Calculated properties

Crystal, Symmetry, System, Theory, Result
AgCuSn2, #164, -, DFT-PBE, density of states within about 0.2 eV of the Fermi level 0.345 states/eV per atom; mean Fermi velocity 10.57 10⁵ m/s
MnFeCo3Pt3, #166, with the lattice vectors of MnFeCo3Ni3, WC, density of states within about 0.2 eV of the Fermi level 1.194 states/eV per atom; spin polarisation near the Fermi level 29.37 %; largest spin moment on one atom 2.342 μB
InGa2Bi3, #156, under biaxial strain of -0.8% in the (0001) plane, DFT-r2SCAN, density of states within about 0.2 eV of the Fermi level 0.086 states/eV per atom
FeCuZn4, #191, -, DFT-PBE, density of states within about 0.2 eV of the Fermi level 0.516 states/eV per atom; spin polarisation near the Fermi level -57.75 %; largest spin moment on one atom 2.352 μB